First-principles data

## Au(111) with 0.9×10¹⁴ Br/cm² on its terrace, etch step *AuBr + *Br → AuBr2(g) (the Au is an adatom, and takes Br from the terrace), simulation cell with a 1.16 nm² cross-section parallel to the surface
RPBE//r2SCAN+rVV10 results
remark: not checked against measurements; the open-shell product is less sure
reaction energy (to the separated products): 0.64 eV
desorption energy of the gaseous product: 1.22 eV

## bare Cu(110), etch step CCl4(g) → CCl2 (on 2 Cu) + 2 Cl (each on 2 Cu), where the CCl2 is held only through its Cl, with no bond from its C to the surface (CCl4 breaking its C-Cl bond), 1.08 nm² cell
r2SCAN+rVV10 results
remark: not checked against measurements; a far lower form of the product probably exists; a structure isn't fully relaxed
reaction energy (from the separated reactants to the product): -2.96 eV

## scission of BBB* into B2* and B* on the (011) face of IrSi terminated by Si (axes b < a < c)
r2SCAN+rVV10//rev-vdW-DF2 results
remark: not checked against measurements
reaction energy (each species adsorbed separately): 0.38 eV

## dissociation of adsorbed CH3NCH into adsorbed CH3NC and H on Ru(0001)
optB88-vdW//rev-vdW-DF2 results
remark: not checked against measurements
reaction energy (each species adsorbed separately): 0.10 eV

## *Al(CH3)I2 → *Al(CH3)I + *I on Al3Ta(110) (Al-terminated)
RPBE//rev-vdW-DF2 results
remark: this method puts whole depositions too far uphill
reaction energy (each species adsorbed separately): 0.14 eV

## clean Co(0001) surface, reaction Hf(NMe2)4 → Hf(NMe2)3* + NMe2* (Hf(NMe2)4 = tetrakis(dimethylamido)hafnium) at a full inhibitor layer of aniline (bound by aniline → C6H6N* + ½ H2; 2.0 per nm²), less one molecule per cell,, cell footprint 1.47 nm²
optB88-vdW//r2SCAN+rVV10 results
remark: not checked against measurements
reaction energy (from the separated reactants to the adsorbed products): -1.84 eV

## methylated amorphous SiO2 (a model of SiOCH), with 2.8 Si-CH3 and 1.4 OH per nm², reaction O-H* + B2H6 → O-BH2* + BH3* + H2 (with further changes of bonds), 1.45 nm² cell
rev-vdW-DF2//r2SCAN+rVV10 results
remark: not checked against measurements; one patch of a glass that a learned potential made; the slab may have a lower form
reaction energy (from the separated reactants to the separated products, with the surface annealed): 0.08 eV

## reaction Me-amd* → CH3NC(CH3)NCH2* + H* on Al/Sc-terminated Al3Sc(111), Me-amd: N,N'-dimethylacetamidinate
RPBE//rev-vdW-DF2 results
remark: not checked against measurements
reaction energy (each species adsorbed separately): -0.25 eV

## clean Mo(110) surface, reaction TaCl5 → TaCl2* + Cl* + Cl* + Cl* (in which further bonds part too), cell footprint 1.12 nm²
RPBE//r2SCAN+rVV10 results
remark: not checked against measurements; other bonds change too
reaction energy (from the separated reactants to the adsorbed products, with the surface annealed): -2.73 eV

## the reaction CHCHCHCHCH* → CHCHCHCHC* + H* on W(110)
optB88-vdW//rev-vdW-DF2 results
remark: not checked against measurements
reaction energy (each species adsorbed separately): -0.63 eV

## amorphous-phase Ta2O5, reaction Ta-O + H2O → Ta-OH + H-O of one molecule with one Ta-O bond, representative scissile bond of 2.07 Å, attacked Ta center 6-fold coordinated by O, departing O 3-fold by Ta, angled 106° and 106° from that bond
r2SCAN+rVV10 results
remark: this method missed its lab check on reaction energies; a learned potential made the glass; other bonds change too; the search is unsure in glasses with a metal; the attacked bond doesn't fully break
reaction energy (from the free gas and the empty glass, negative if favourable): 0.42 eV

## bare monoclinic HfO2(-111), ligand transfer O* + BF3 → O-BF2* + F*, which hands F to a top Hf atom (originally bonded to 6 O), 1.31 nm² cell
r2SCAN+rVV10 results
remark: not checked against measurements; the ligand ends on another atom
reaction energy (from the separated reactants to the product, at the best site found): -2.37 eV

## reaction AlH2(iPr-amd)* → AlH2* + iPr-amd* on Al/Co-terminated CoAl(110), iPr-amd: N,N'-diisopropylacetamidinate
rev-vdW-DF2 results
remark: this method puts whole depositions too far uphill
reaction energy (each species adsorbed separately): 1.14 eV

## reaction Mo(C6H6)* → Mo(cyclo[CCHCHCHCHCH])* + H* on Mo/N-terminated β-Mo2N(001)
optB88-vdW//rev-vdW-DF2 results
remark: this method puts whole depositions too far uphill
reaction energy (each species adsorbed separately): 0.15 eV

## surface reaction CH3CHCH2_ads → CH3CCH2_ads + H_ads on RhAl(110), Al/Rh termination
r2SCAN+rVV10//rev-vdW-DF2 results
remark: not checked against measurements
reaction energy (each species adsorbed separately): 0.36 eV

## bare TiN(100), reaction Mo(MeCp)(CO)2(NO) → Mo(MeCp)(CO)(NO)* + CO* (Mo(MeCp)(CO)2(NO) = dicarbonyl(methylcyclopentadienyl)(nitrosyl)molybdenum), 1.16 nm² cell
rev-vdW-DF2//r2SCAN+rVV10 results
remark: not checked against measurements
reaction energy (from the separated reactants to the adsorbed products): -1.59 eV